{"formula": "RuAl", "sg": "Pm-3m, no. 221", "case": "free-standing (100) nanofilm (thickness 0.75 nm), conduction along [010] at 300 K, ordered array of 5.6 hydrogen adatoms per nm² on the upper face of 5 atomic layers ending in aluminum on both sides", "xc": "PBEsol on rescaled r2SCAN geometries", "remark": "not checked against measurements", "ballistic conductance per width (Fermi level shifted by -0.2 eV) [G₀/nm]": 7.42, "ballistic conductance per width (Fermi level shifted by -0.1 eV) [G₀/nm]": 5.74, "ballistic conductance per width (Fermi level shifted by +0.1 eV) [G₀/nm]": 4.40, "ballistic conductance per width (Fermi level shifted by +0.2 eV) [G₀/nm]": 4.26}
{"formula": "TiSi2", "sg": "Fddd, no. 70", "case": "free-standing (001) nanofilm (thickness 2.34 nm), a < b < c, 11 atomic layers thick, T = 300 K, transport along [1-10]", "xc": "RPBE on rescaled r2SCAN geometries", "remark": "not checked against measurements", "ballistic conductance per width (Fermi level shifted by -0.2 eV) [G₀/nm]": 14.6, "ballistic conductance per width (Fermi level shifted by -0.1 eV) [G₀/nm]": 13.1, "ballistic conductance per width (Fermi level shifted by +0.1 eV) [G₀/nm]": 13.1, "ballistic conductance per width (Fermi level shifted by +0.2 eV) [G₀/nm]": 14.4}
{"formula": "Ta", "sg": "Im-3m, no. 229", "case": "free-standing (110) nanofilm (thickness 1.17 nm), 5 atomic planes, ordered array of 6.5 O adatoms per nm² on the upper surface, at 300 K, current flow in the [001] direction", "xc": "PBEsol on rescaled r2SCAN geometries", "remark": "not checked against measurements", "ballistic conductance per width (Fermi level shifted by -0.2 eV) [G₀/nm]": 20.6, "ballistic conductance per width (Fermi level shifted by -0.1 eV) [G₀/nm]": 21.0, "ballistic conductance per width (Fermi level shifted by +0.1 eV) [G₀/nm]": 20.4, "ballistic conductance per width (Fermi level shifted by +0.2 eV) [G₀/nm]": 19.0}
{"formula": "NiAl", "sg": "Pm-3m, no. 221", "case": "free-standing (100) nanofilm (thickness 0.43 nm), 3 atomic layers, Al-terminated on both sides, T = 300 K, transport along [011]", "xc": "RPBE on rescaled r2SCAN geometries", "remark": "not checked against measurements", "ballistic conductance per width (Fermi level shifted by -0.2 eV) [G₀/nm]": 6.83, "ballistic conductance per width (Fermi level shifted by -0.1 eV) [G₀/nm]": 7.71, "ballistic conductance per width (Fermi level shifted by +0.1 eV) [G₀/nm]": 8.18, "ballistic conductance per width (Fermi level shifted by +0.2 eV) [G₀/nm]": 8.56}